First-principles data

When In₂SnY in P4/mmm is calculated with r²SCAN+rVV10, the magnetic moment per atom is 0.00 μ_B/atom.

When CuO₆V₂ in P-1 is calculated with r2SCAN (remark: the magnetic order is undecided), the magnetic moment per atom is 0.11 μ_B/atom.

When NTi₃Tl in Cmcm is calculated with r2SCAN, the magnetic moment per atom is 0.00 μ_B/atom.

When HgMgP₄SiSn in I-4 is calculated with r²SCANh, the magnetic moment per atom is 0.00 μ_B/atom.

We ran r2SCAN on Al₂Ni₆Zr₃ in Im-3m and found that its magnetic moment per atom is 0.00 μ_B/atom.

When As₂MnO₂Ra₂Zn₂ in I4/mmm is calculated with r2SCAN (remark: the magnetic order is undecided), the magnetic moment per atom is 0.54 μ_B/atom.

We ran r²SCAN+U on B₂O₄V in P2₁/c and found that its magnetic moment per atom is 0.00 μ_B/atom.

We ran r2SCAN on La₄OsSi in P2₁/m and found that its magnetic moment per atom is 0.00 μ_B/atom.

When AlCuOSe in P4/nmm is calculated with r2SCAN, the magnetic moment per atom is 0.00 μ_B/atom.

We ran r²SCAN+U on Ni₂O₁₄P₄Si in C2/c and found that its magnetic moment per atom is 0.00 μ_B/atom.

We ran r2SCAN on Al₃Ho₄Li in I4/mmm (remark: 4f moments left out) and found that its magnetic moment per atom is 0.00 μ_B/atom.

We ran r2SCAN on AlAsGaP in Cc and found that its magnetic moment per atom is 0.00 μ_B/atom.

When S₉Sb₈Se₃ in P-1 is calculated with HSE06+D3, the magnetic moment per atom is 0.00 μ_B/atom.

We ran r2SCAN on Cs₂O₁₄Te₂U₃ in P-1 and found that its magnetic moment per atom is 0.00 μ_B/atom.

When Sc5TeS5 in C2/m is calculated with r2SCAN, the magnetic moment per atom is 0.00 μ_B/atom.

We ran r2SCAN on C₆Rb in P6₃/mmc and found that its magnetic moment per atom is 0.00 μ_B/atom.